First-principles data

Formula & Symmetry & Case & Functional & Result \\
\hline
In₄NP₃ & Amm2, No. 38 & Ru at the In position (RuIn) (next to 4 P), sublattice concentration 1/16 & DFT (PBEsol) & energy of substitution 0.23 eV \\
Ta2Cr3Fe & R-3m & - & MS1 & near-Fermi-level density of states (DOS, window half-width ≈ 0.4 eV) 0.891 states/eV per atom; near-E_F spin polarization 24.26 %; maximum local spin moment 2.016 Bohr magnetons \\